Simulation summary

crystal, symmetry, functional, remark, energy of mixing from CdSe and MgSe in the F-43m structure [meV/atom]
ordered Mg0.25Cd0.75Se, P-43m, vdW-DF3-opt1, doubtful: it includes the strain energy of another functional's geometry, 1.496
ordered Mg0.5Cd0.5Se, P-4m2, PET-MAD-S 1.6 (machine-learned potential), -, 1.741